Q: What does N12 give for CdZn3S3Te (space group R3m)?
A: The C13 is 38.12 GPa, the C33 is 111.7 GPa, the C44 is 23.51 GPa, the polycrystalline Poisson's ratio ν (Hill average) is 0.313, the polycrystalline longitudinal sound velocity is 4.551 km s⁻¹ and the transverse wave speed c_T in a polycrystalline solid is 2.373 km s⁻¹.

Q: What does rev-vdW-DF2 give for PtSn4 (space group P3_121) (remark: doubtful: it includes the strain energy of another functional's geometry)?
A: The E_f is -0.28 eV per atom.